First-principles data

SCAN gives the (110) surface of ScAlN2 in P4/mmm (6.4 Å film) a theoretical VBM–CBM gap of 1.68 eV. r2SCAN gives In5GaN6 in P31m a lattice constant a of 6.038 Å, a c lattice constant of 5.626 Å, a density ρ of 6.805 g/cm³, a ⟨d$_{NN}$⟩ of 2.070 Å and a closest atom–atom distance of 1.952 Å.